At the SCAN level, a neutral magnesium vacancy (site 3 of 3) in Mg5In (Cmmm, orthorhombic) (36-atom simulation cell) shows a DOS near E_F (about ±0.4 eV) of 0.433 states/eV per atom.